GaIn$_{8}$Mg$_{6}$ in R-3, No. 148, (0001) facet, 12.2 Å film by OFR2 => vacuum work function 3.89 eV
CaBi2O6 in P42/mnm, Ti substituting for Bi, 1 in 8 by LDA => computed gap between the highest occupied and lowest unoccupied levels 0.000 eV